## low quartz (SiO2), C–Ga defect pair (C_Si–Ga_Si), charge 0, spin 1/2, about C1 symmetry, nucleus: Si with 4 O at 1.61 to 1.62 Å, 3.52 Å from the atom with the most spin
HSE06 hybrid DFT results
Voronoi spin population of the atom: 0.000 electrons

## monoclinic HfO2 (P21/c), interstitial Ru, charge +1, spin 1/2, about Ci symmetry, nucleus: Ru with 4 O at 2.06 to 2.07 Å and 2 Hf at 2.52 Å, part of the defect and with the most spin
HSE06 hybrid DFT results
Voronoi spin population of the atom: 0.857 electrons
l = 0 projected spin population in the atom's PAW sphere: 0.021 electrons
l = 1 component of the spin population in the atom's PAW sphere: 0.001 electrons
d-orbital spin population in the atom's PAW sphere: 0.745 electrons

## Si, B in an interstitial position (B_i), charge 0, spin 1/2, about Cs symmetry, nucleus: Si with 1 B at 1.98 Å and 3 Si at 2.36 to 2.52 Å, part of the defect, 1.98 Å from the atom with the most spin
r2SCAN on HSE06 geometries results
remark: this charge is never the stable one
Voronoi spin population of the atom: 0.040 electrons

## hafnon (HfSiO4), H–H defect pair (H_i–H_i), charge -1, spin 1/2, about C2 symmetry, nucleus: Hf with 8 O at 2.11 to 2.31 Å, 3.1 Å from the atom with the most spin, mean of 2 alike
DD-PBE0 on HSE06 geometries results
remark: this charge is never the stable one
Voronoi spin population of the atom: 0.002 electrons

## β-Si3N4 (P63/m, hexagonal), O–vacancy defect pair (O_N–V_N), charge -1, spin 1/2, on the N site with 3 Si at a mean 1.73 Å and the N site with 3 Si at a mean 1.74 Å, about Cs symmetry, nucleus: Si with 4 N at 1.72 to 1.75 Å, 3.14 Å from the atom with the most spin, mean of 2 alike
HSE06 hybrid DFT results
Voronoi spin population of the atom: 0.003 electrons
l = 0 projected spin population in the atom's PAW sphere: 0.001 electrons
l = 1 component of the spin population in the atom's PAW sphere: 0.001 electrons
d-orbital spin population in the atom's PAW sphere: 0.001 electrons

## 4H-SiC (P63mc), Mg on Si's site next to interstitial H, 4H polytype, charge +1, spin 1, on the quasi-cubic site of Si, about Cs symmetry, nucleus: Si with 4 C at 1.86 to 1.88 Å, 1.86 Å from the atom with the most spin, mean of 2 alike
PBEsol on HSE06 geometries results
Voronoi spin population of the atom: 0.009 electrons